Simulation summary

RuAl(110) with 4.0 Cl per square nanometre adsorbed on its terrace, etch step *AlCl + *Cl → AlCl2(g) (the Al is an adatom, and takes Cl from the terrace), 1.00 nm² cell; rev-vdW-DF2//r2SCAN+rVV10 (remark: not checked against measurements; its electronic state is in doubt; r2SCAN+rVV10's magnetism here may be an artefact); activation barrier 0.32 eV; reverse barrier (from the adsorbed products) 0.14 eV
initially clean AlN(10-10) with 1.1 nm⁻² of N replaced, each by 3 Br, 0.93 nm² cell; r2SCAN+rVV10; highest occupied level of the slab's upper half (relative to vacuum) -6.57 eV; lowest unoccupied level of the slab's upper half (relative to vacuum) -3.15 eV
7 at.% F-doped silica glass (SiOF) modeled as Si36F8O68, reaction Si-F + H2O → Si-OH + HF of one molecule with one Si-F bond, at one 1.58 Å bond picked for a low product, with the attacked Si bonded to 1 F and 3 O, and the leaving F to 1 Si; rev-vdW-DF2 on r2SCAN+rVV10 geometries (remark: not checked against measurements; the glass is a bond-switching model); energy of the molecule beside the bond before it reacts (relative to the free gas and the empty glass) -0.53 eV
gaseous tBu, name: tert-butyl radical; CCSD(T)//ωB97X-D3(BJ) (remark: not checked against measurements; the ion is at best metastable); anion vertical detachment energy 0.40 eV
gas-phase DEA reaction NiO2 + e⁻ → NiO⁻ + O; PBE0-D3(BJ)//ωB97X-D3(BJ) (remark: not checked against measurements; a ground state's spin is unsure); thermochemical threshold energy at 0 K 1.61 eV
amorphous Ga2O3, Ga atom (bonded to 4 O and 1 H; to 4 O without the defect; 1.66 Å from the defect) at an O vacancy holding one H (charge -1; as H on metal; the missing O was bonded to 3 Ga; nearest metals Ga at 1.7 Å, Ga at 1.8 Å, Ga at 2.5 Å, Ga at 3.0 Å and Ga at 3.7 Å); HSE06 on r2SCAN geometries (remark: such values missed their lab check; a learned potential made the glass; metals trap two of the electrons, and in HSE06 such forms are almost never as stable as charge +1); quadrupole coupling C_Q of ⁷¹Ga 22.4 MHz
gaseous IrOF, name: fluorooxoiridium; ωB97M-V//ωB97X-D3(BJ); ground-state spin multiplicity 1
freestanding Hf0.5Zr0.5O2 membrane with (-101) faces and 8 cation layers, derived from the monoclinic P21/c polymorph, Hf and Zr in alternate planes, at +1.5% biaxial strain, bare; r2SCAN+rVV10 (remark: not checked against measurements; the k-mesh can miss a band edge); ionisation energy (mean of both faces) 6.63 eV; electron affinity (mean of both faces) 2.07 eV; calculated band gap (counting any surface states) 4.57 eV